Simulation summary

HfTi2Al2N5 (R-3m) by DFT-r2SCAN → formation energy per atom -1.62 eV/atom
ScSi₂ (scandium disilicide) (I4₁/amd) by DFT-PBEsol → density of electronic states g(E) within roughly 0.2 eV on either side of the Fermi level 0.401 states/eV per atom
ScNbO₄ (scandium orthoniobate) (P4̄m2), keeping the YNbO₄ lattice by WC (remark: doubtful) → directionally averaged hole effective mass (harmonic mean) 1.764 m₀
Hg2 Pb1 Te3 (P3̄m1) by DFT-HSE06 → density of electronic states g(E) within roughly 0.2 eV on either side of the Fermi level 0.223 states/eV per atom
Cd2 Mg1 Te4 Zn1 (Pmm2) by WC → formation energy per atom -0.49 eV/atom
Al1 Cd1 H5 (Immm) by PET-MAD-S 1.6 (machine-learned potential) → formation energy per atom 0.12 eV/atom
Ca4 O3 (R3̄m), 4 GPa by DFT-PBEsol → cell volume per atom 15.7 Å^3/atom
Ti2MnCdC (I4/mmm), on the lattice of Sc2MnCdC by GAM → density of electronic states g(E) within roughly 0.4 eV on either side of the Fermi level 1.043 states/eV per atom, maximum local spin moment 3.599 μ_B